First-principles data

crystal  symmetry  case  theory  result
Ba2 Mn1 O6 Te1(100)  Fm-3m, cubic  outermost layer a half-occupied layer of Ba, subsurface O  r²SCAN+U  surface energy σ 1.2 J/m2
In2 O7 Ti2  C2/m, monoclinic  H interstitial  DD-RSH-CAM  transition level ε(+/0) measured from the VBM 4.84 eV; transition level ε(+/0) measured down from the CBM 1.30 eV; transition level ε(0/-) measured from the VBM 6.07 eV; transition level ε(0/-) measured down from the CBM 0.08 eV